Calculated properties

We ran r2SCAN on tetragonal HgSnSr2 (P4/mmm) and found that its formation energy from the elements is -0.7 eV atom⁻¹. When HfPdNiZn (F-43m) is calculated with OFR2, the formation energy from the elements is -0.5 eV atom⁻¹. When tetragonal BaCa2Mg (P4mm) is calculated with PBEsol+D3, the formation energy from the elements is 0.0 eV atom⁻¹. When triclinic Hf2Se3Te3Ti2 (P-1) (2 + 2 superlattice) is calculated with PBEsol, the formation energy from the elements is -1.0 eV atom⁻¹. We ran r2SCAN on Ga2SnBi2 (I4/mmm) and found that its formation energy from the elements is 0.2 eV atom⁻¹. We ran PBEsol on Ti2Cr (I4/mmm) and found that its formation energy from the elements is 0.1 eV atom⁻¹. We ran r²SCAN+rVV10 on ScRuGa (Imma) and found that its formation energy from the elements is -0.6 eV atom⁻¹. When tetragonal Co4CuMnSn2 (P4/mmm) (2 + 2 superlattice) is calculated with HSE06 (remark: doubtful: it relaxed to a cell whose proportions differ from the given one's by over 8%), the formation energy from the elements is 0.0 eV atom⁻¹. We ran PBEsol on tetragonal Co2TaTi (P4/mmm) (1 + 1 superlattice) and found that its formation energy from the elements is -0.2 eV atom⁻¹. We ran MACE-MPA-0 (machine-learned potential) on tetragonal In4PtRh (P4/mmm) (1 + 1 superlattice) and found that its formation energy from the elements is -0.4 eV atom⁻¹. We ran LDA on monoclinic FeN4Ru (P2/m) (1 + 1 superlattice) and found that its formation energy from the elements is -0.2 eV atom⁻¹. We ran PBEsol on cubic FeKO3 (Pm-3m) and found that its formation energy from the elements is -1.2 eV atom⁻¹. When TaAu4Ag (P4/mmm) is calculated with PBEsol, the formation energy from the elements is -0.1 eV atom⁻¹. We ran PBEsol on D022 Ni3V and found that its formation energy from the elements is -0.3 eV atom⁻¹. We ran PET-OMat-S (machine-learned potential) on monoclinic Ba2SSeSr2Te2 (Pm) (2 + 2 superlattice) and found that its formation energy from the elements is -1.9 eV atom⁻¹. We ran OFR2 on orthorhombic ordered TaMo1.5W1.5 (Pmmn) (2 + 2 superlattice) (remark: doubtful: it includes the strain energy of another functional's geometry) and found that its formation energy from the elements is -0.1 eV atom⁻¹. We ran RPA@PBEsol on cubic Hf2IrMn (Fm-3m) (remark: doubtful: it includes the strain energy of another functional's geometry) and found that its formation energy from the elements is -0.7 eV atom⁻¹. When tetragonal Ag2SSeTl2 (P4mm) (1 + 1 superlattice) is calculated with rev-vdW-DF2, the formation energy from the elements is -0.2 eV atom⁻¹. We ran PET-OMat-S (machine-learned potential) on orthorhombic HfIr2Ti2Zr (Pmma) (2 + 2 superlattice) and found that its formation energy from the elements is -0.8 eV atom⁻¹. When tetragonal Au2MgTa (P4/mmm) is calculated with r2SCAN, the formation energy from the elements is -0.3 eV atom⁻¹. When trigonal BiCs2S4Sb (P3m1) (3 + 3 superlattice) is calculated with r2SCAN, the formation energy from the elements is -0.8 eV atom⁻¹. We ran PBEsol on hexagonal GePt2Y (P63/mmc) and found that its formation energy from the elements is -1.0 eV atom⁻¹. When orthorhombic HfNZr2 (Cmc21) is calculated with vdW-DF-C09 (remark: doubtful: it includes the strain energy of another functional's geometry), the formation energy from the elements is -1.2 eV atom⁻¹. When orthorhombic AgTi2Zr2 (Cmmm) (1 + 1 superlattice) is calculated with LDA (remark: doubtful: it includes the strain energy of another functional's geometry), the formation energy from the elements is 0.0 eV atom⁻¹. We ran PET-OMat-S (machine-learned potential) on tetragonal Pt4W (I4/m) and found that its formation energy from the elements is -0.3 eV atom⁻¹. When rhombohedral AgCO3 (R-3c) is calculated with MS-B86bl (remark: doubtful: it includes the strain energy of another functional's geometry), the formation energy from the elements is -0.7 eV atom⁻¹. When tetragonal As2Mg (I4122) is calculated with SG4, the formation energy from the elements is -0.3 eV atom⁻¹. We ran r²SCAN+rVV10 on TaNbCo (P4/nbm) (2 + 2 superlattice) (remark: doubtful: it includes the strain energy of another functional's geometry) and found that its formation energy from the elements is -0.1 eV atom⁻¹. We ran r2SCAN on LaFe2Sn2 (I4/mmm) and found that its formation energy from the elements is -0.2 eV atom⁻¹. When orthorhombic AlCoGe (Pnma) is calculated with BEEF-vdW, the formation energy from the elements is -0.3 eV atom⁻¹. When Co3Ru3Al5Ge (Cmm2) (1 + 1 superlattice) is calculated with r2SCAN (remark: doubtful: it includes the strain energy of another functional's geometry), the formation energy from the elements is -0.6 eV atom⁻¹. When tetragonal Au3InSb2 (I4/mmm) is calculated with r2SCAN, the formation energy from the elements is -0.1 eV atom⁻¹.